Calculated properties

the IrCo2Cu2Al5 (010) surface in C2/m (4.0 Å film) was studied in BLYP, where its vacuum work function equals 3.80 eV.
Within HSE12, the In2Sn5 (100) surface in Immm (8.5 Å film) is found to have a vacuum work function of 4.03 eV.
Within PBEsol, the W2CoPt (100) surface in I4/mmm (9.4 Å film) is found to have a vacuum work function of 4.66 eV.
Within SCAN, the AlB2P2As (100) surface in I-4m2 (5.2 Å film) (remark: doubtful: the cell's symmetry or starting geometry may have kept it from a lower structure) is found to have a vacuum work function of 5.28 eV.
Within HSE06, the MgY2Au (110) surface in P4/mmm (7.8 Å film) is found to have a vacuum work function of 3.56 eV.
Within HSE06, the Pt2PdGe4 (10-11) surface in R-3m (10.2 Å film) is found to have a vacuum work function of 4.73 eV.
Within r2SCAN+rVV10, the (010) surface of La3NiSi3 in Imm2 (4.3 Å film) is found to have a vacuum work function of 2.96 eV.
the CaScNi2Al4 (010) surface in Amm2 (10.0 Å film) was studied in HISS, where its vacuum work function equals 4.04 eV.
the HfRhGe (10-10) surface in P-62m (22.7 Å film) was studied in PBEsol, where its vacuum work function equals 4.00 eV.
Within WC, a (110) film of CaLaS2 (about 12 Å thick ({100} on the underlying cubic axes)) is found to have a vacuum work function of 2.02 eV.
Within HSEsol+SOC, the VAu (010) surface in P21/m (5.5 Å film) is found to have a vacuum work function of 4.30 eV.
Within HSE06, the LaSc5Zn4 (110) surface in P4/mmm (7.0 Å film) is found to have a vacuum work function of 3.55 eV.
the Cr5Ir (110) surface in P4/mmm (8.0 Å film) was studied in PBEsol (remark: doubtful), where its vacuum work function equals 5.11 eV.
Within r²SCAN, the Zr3RhN (110) surface in Cmcm (12.5 Å film) is found to have a vacuum work function of 3.29 eV.
Within PBEsol, the ZrAuAl2 (001) surface in Cmcm (13.4 Å film) is found to have a vacuum work function of 4.25 eV.
the MoMn2Ga (110) surface in P4/mmm (8.4 Å film) was studied in r²SCAN (remark: doubtful), where its vacuum work function equals 4.52 eV.
The (101) surface of ZrTaC2 in P4/nmm (9.1 Å film) was studied in r2SCAN+SOC, where its vacuum work function equals 3.94 eV.
A (010) film of Ca3YZr2N6 (about 10 Å thick ({11-20} on the underlying hexagonal axes), with Sr for the outermost Ca) was studied in PBEsol, where its vacuum work function equals 3.36 eV.
the SrMg2Rh (11-20) surface in R3m (9.2 Å film) was studied in r²SCAN, where its vacuum work function equals 3.21 eV.
Within r²SCAN, the UMn4P2 (100) surface in P42/mnm (3.5 Å film) (remark: doubtful) is found to have a vacuum work function of 4.26 eV.
the Ca4Mg (110) surface in P-421c (9.9 Å film) was studied in vdW-DF2, where its vacuum work function equals 2.93 eV.
Within r²SCAN, the Sc3AsTe2 (010) surface in C2/c (18.0 Å film) is found to have a vacuum work function of 3.37 eV.
Within r2SCAN+rVV10, a sheet of IrCo3Te8 in C2/m (1 layer) (remark: doubtful) is found to have a vacuum work function of 5.15 eV.
The (100) surface of Y2Pd2Cu3 in C2/m (13.3 Å film) was studied in LDA, where its vacuum work function equals 3.21 eV.
A sheet of VPt3S2Se6 in Pm (2 layers) was studied in rVV10, where its vacuum work function equals 5.20 eV.
The (11-20) surface of Hf2Ta2C3 in R3m (8.0 Å film) was studied in BEEF-vdW, where its vacuum work function equals 3.74 eV.
Within PBEsol, the GdPdTl (10-10) surface in P-62m (13.3 Å film) is found to have a vacuum work function of 3.40 eV.
the Ni2Cu (001) surface in I41/amd (10.5 Å film) was studied in r2SCAN+rVV10, where its vacuum work function equals 4.92 eV.
Within mBEEF, a neutral S vacancy (V_S) (next to 1 Mo and 2 Zr) in a sheet of ZrWMoS6 (27-atom cell) (remark: doubtful) is found to have a vacuum work function of 5.93 eV.
Within TM, the CrFeSi (110) surface in F-43m (16.8 Å film) is found to have a vacuum work function of 4.70 eV.
Within r2SCAN+SOC, the SrMgZn2Ge2 (11-20) surface in P-3m1 (10.7 Å film) is found to have a vacuum work function of 3.60 eV.
the LaRhSn (10-10) surface in P-62m (6.4 Å film) was studied in PBEsol, where its vacuum work function equals 2.63 eV.